First-principles data

| Formula | Symmetry | Case | Functional | Remark | Result |
|---|---|---|---|---|---|
| MgPbSeTe | R3m | neutral copper in an interstitial position, supercell of 28 atoms | LAK | doubtful | net spin moment of the cell 0.250 μB; largest spin moment on one atom 0.013 μB |
| InGaAlSb3 | P3m1 | Si substituting for Sb (next to 1 Al and 3 Ga), 1 in 12 | PBEsol | - | lattice constant a 4.381 Å; lattice constant c 10.84 Å; mean distance from the doped site to its 4 nearest neighbours 2.456 Å; change in volume per atom -2.661 % |
| ZnAg | C2/m | - | PBEsol | - | density of states within about 0.4 eV of the Fermi level 0.243 states/eV per atom; Drude plasma energy (mean over directions) 8.653 eV; resistivity times mean free path, ρλ (mean over directions) 8.922 10⁻¹⁶ Ω m² |
| TiO₂ | Pnma | fluorine substitutional on oxygen (3-fold site), dopant: F, 12.5% | PBEsol | - | lattice constant a 5.975 Å; lattice constant b 3.826 Å; lattice constant c 8.924 Å; mean distance from the doped site to its 3 nearest neighbours 2.026 Å; change in volume per atom 3.440 % |
| rock-salt TiC | - | tungsten substitutional on titanium, on 1 of 16 sublattice sites | r2SCAN | - | substitution energy 1.15 eV |
| NbWSn₂S₈ | Cm | - | PBE+D3(BJ) | - | formation energy -0.53 eV/atom |
| TaNbO₃ | Cm | - | PBE | doubtful: it includes the strain energy of another functional's geometry | formation energy -2.22 eV/atom |
| TiIrSi₂ | Pmc2₁ | - | PET-OMat-S (machine-learned potential) | - | lowest optical phonon at the zone centre (negative if imaginary) 67.91 cm⁻¹ |